Relaxed structures from a DFT study of F on O's site next to N on O's site in HfSiO4 (I41/amd)

They can include metastable forms, forms that only their symmetry keeps from distorting, and reference structures, such as a clean host or a free molecule. Many lattices were held, and may come from another functional. Learned potentials proposed many of the starting structures, and made any amorphous part.

A supercell with the defect (1 F, 30 Hf, 1 N, 118 O and 30 Si atoms, charge +1, net moment 1 μB), relaxed in HSE06:
180
Lattice="9.8718 3.2906 8.9562 3.2906 -9.8718 -8.9562 -3.2906 9.8718 -8.9562" pbc="T T T"
O -0.004 0.433 -16.756
Si -0.002 1.645 -15.674
O 1.208 -1.641 -15.264
O 1.213 1.644 -14.593
Hf 3.281 1.64 -14.185
O 3.312 -0.434 -13.772
O -0.003 3.72 -13.096
Si 3.309 -1.644 -12.687
Hf -0.001 1.648 -12.686
O 2.084 -4.928 -12.278
O 2.089 1.639 -12.282
O 4.525 1.637 -12.265
O 2.101 -1.643 -11.6
O 4.551 -1.621 -11.627
Si 3.297 -4.935 -11.196
Si 3.295 1.641 -11.195
Hf -0.004 4.93 -11.198
N 6.58 0.41 -10.893
O 0.005 0.435 -10.785
O -0.001 2.859 -10.784
O 6.579 2.913 -10.781
O 3.294 -6.146 -10.112
O 3.311 -3.717 -10.118
O 3.303 0.426 -10.114
O 3.29 2.856 -10.117
Hf 3.293 -8.224 -9.702
Hf 3.277 -1.647 -9.693
Si 0 1.647 -9.702
Si 6.578 1.683 -9.711
Hf 3.288 4.931 -9.705
O 5.37 -1.69 -9.275
O 1.213 -1.64 -9.289
O -1.215 4.931 -9.291
O 1.212 4.935 -9.294
O 5.367 4.96 -9.286
O 5.371 -4.971 -8.608
O 1.215 1.644 -8.622
O 5.362 1.658 -8.636
O 7.793 1.659 -8.636
O -1.221 8.218 -8.623
Hf 3.297 -4.941 -8.209
Si 6.58 -1.659 -8.183
Hf 3.288 1.641 -8.212
Si 0.001 4.932 -8.21
Si 6.582 4.945 -8.206
O 3.291 -7.013 -7.798
O 3.286 -2.864 -7.798
O 3.296 -0.439 -7.802
O 3.291 3.717 -7.8
O 3.287 6.147 -7.805
O 6.582 -2.871 -7.11
O 6.578 -0.431 -7.131
O 0.005 3.722 -7.127
O 6.577 3.726 -7.131
O -0.005 6.146 -7.13
O 6.588 6.155 -7.122
Hf 6.582 -4.948 -6.703
Si 3.292 -1.651 -6.717
Hf 0.002 1.647 -6.717
Hf 6.578 1.649 -6.717
Si 3.291 4.93 -6.724
Hf -0.024 8.217 -6.725
O 2.079 -4.939 -6.304
O 4.506 -4.939 -6.3
O 2.077 1.633 -6.308
O 4.504 1.636 -6.313
O 8.654 1.651 -6.311
O 2.063 8.171 -6.326
O 4.517 8.17 -6.325
O 4.504 -1.652 -5.635
O 2.076 -1.65 -5.638
O 8.657 -1.631 -5.638
O 2.083 4.944 -5.633
O 4.499 4.946 -5.633
O 8.658 4.937 -5.633
Si 3.289 8.074 -5.316
Si 3.292 -4.94 -5.222
Hf 6.582 -1.647 -5.217
Si 3.292 1.626 -5.231
Si 9.866 1.656 -5.229
Hf -0.003 4.934 -5.225
Hf 6.585 4.938 -5.223
O 6.594 -6.155 -4.806
O 6.582 -3.726 -4.805
O -0.013 0.43 -4.809
O 6.581 0.434 -4.817
O 0.006 2.859 -4.814
O 6.576 2.86 -4.816
O 0.009 7.012 -4.809
O 6.571 7.015 -4.806
F 3.289 9.441 -4.378
O 3.293 2.843 -4.152
O 3.282 -3.728 -4.141
O 9.874 -3.678 -4.144
O 3.291 0.418 -4.146
O 9.873 0.448 -4.144
O 9.875 2.867 -4.145
O 3.289 7.032 -4.105
Si 6.583 -4.938 -3.726
Hf 3.286 -1.657 -3.734
Hf 9.876 -1.616 -3.733
Si -0.001 1.647 -3.73
Si 6.581 1.646 -3.734
Hf 3.292 4.882 -3.733
Si 6.56 8.231 -3.73
O 1.198 -1.651 -3.329
O 5.364 -1.648 -3.323
O 7.796 -1.636 -3.323
O 1.224 4.93 -3.319
O 5.361 4.932 -3.319
O 7.791 4.939 -3.32
O 1.214 1.64 -2.65
O 5.369 1.64 -2.651
O 7.796 1.651 -2.652
O 5.319 8.254 -2.671
O 5.366 -4.942 -2.648
O 7.797 -4.928 -2.644
O 7.768 8.228 -2.643
Hf 9.873 -4.878 -2.222
Si 6.58 -1.643 -2.248
Hf 3.291 1.612 -2.239
Hf 9.874 1.658 -2.244
Si 6.578 4.937 -2.239
Hf 3.29 8.098 -2.137
O 3.28 -2.87 -1.831
O 9.876 -2.828 -1.826
O 3.281 -0.449 -1.833
O 9.881 -0.409 -1.828
O 3.293 3.674 -1.827
O 3.293 6.075 -1.806
O 6.581 -2.856 -1.164
O 6.58 -0.432 -1.162
O 6.581 3.725 -1.157
O 6.564 6.155 -1.16
O 6.564 10.302 -1.161
Hf 6.582 1.65 -0.751
Si 3.283 -1.659 -0.749
Si 9.878 -1.618 -0.744
Si 3.294 4.863 -0.725
Hf 6.593 8.229 -0.737
O 11.085 -4.915 -0.332
O 2.079 1.63 -0.332
O 4.508 1.627 -0.332
O 8.657 1.649 -0.337
O 4.5 8.184 -0.318
O 4.498 -1.65 0.327
O 8.662 -1.63 0.331
O 11.091 -1.63 0.337
O 4.508 4.899 0.348
O 8.658 4.936 0.334
Hf 6.58 -1.651 0.701
Si 3.293 1.632 0.748
Si 9.867 1.649 0.746
Hf 6.585 4.937 0.746
Hf 6.574 11.523 0.741
O 6.576 9.443 1.15
O 6.583 0.416 1.171
O 6.583 2.856 1.156
O 6.587 7.017 1.159
O 3.295 0.42 1.832
O 9.865 0.435 1.829
O 3.294 2.844 1.834
O 9.869 2.86 1.83
Hf 9.894 -1.645 2.234
Si 6.581 1.643 2.235
Si 6.581 8.234 2.239
O 5.37 4.954 2.653
O 7.797 4.954 2.651
O 5.375 1.655 3.331
O 7.786 1.657 3.331
O 7.796 8.243 3.318
Hf 9.878 1.649 3.725
Si 6.584 4.993 3.725
O 9.847 -0.431 4.139
O 6.583 3.79 4.824
Hf 6.58 1.796 5.205
O 8.634 1.641 5.646
O 8.657 4.95 6.308
Si 9.863 1.645 6.716
O 9.868 2.86 7.794
